BLYP predicts that AgBSi [P63/mmc] (remark: doubtful: it relaxed to a cell whose proportions differ from the given one's by over 8%) has an E_form of 0.40 eV atom⁻¹.
PBE+U predicts that CaMnB3O7 [Cmme] has an E_form of -2.84 eV atom⁻¹.
PET-OMat-S (machine-learned potential) gives CoCrGe2 [P21] an E_form of -0.08 eV atom⁻¹.
MACE-MPA-0 (machine-learned potential) gives gallium aluminum arsenide (GaAlAs2) [Cm] an E_form of -0.42 eV atom⁻¹.
PBE gives FeNiB2 [Pmn21] (remark: doubtful: it includes the strain energy of another functional's geometry) an E_form of -0.28 eV atom⁻¹.
BLYP predicts that indium gallium aluminum nitride (InGa3Al2N6) [P3m1] (remark: doubtful: it includes the strain energy of another functional's geometry) has an E_form of -0.59 eV atom⁻¹.
PET-OMat-S (machine-learned potential) predicts that Ti2PbSi [Pmn21] has an E_form of -0.14 eV atom⁻¹.
PBEsol predicts that PbGeSeTe [P4/mmm] has an E_form of -0.17 eV atom⁻¹.